Simulation summary

NiZnAs (Pmn2₁); revTPSS (remark: doubtful: it includes the strain energy of another functional's geometry); ΔE relative to F4̄3m 37.11 meV atom⁻¹
TaNiGa (Cmcm); rSCAN (remark: doubtful: it includes the strain energy of another functional's geometry); ΔE relative to F4̄3m 76.90 meV atom⁻¹